Within r2SCAN meta-GGA, nickel impurity at the CSL Σ5 (210)[001] symmetric tilt boundary in fcc rhodium (one solute per 0.81 nm² of GB, occupying the most loosely packed Rh site) (remark: this method missed its lab check) is found to have an E_seg vs. substitutional solute in bulk Rh (E_seg < 0: segregation favored) of 0.21 eV.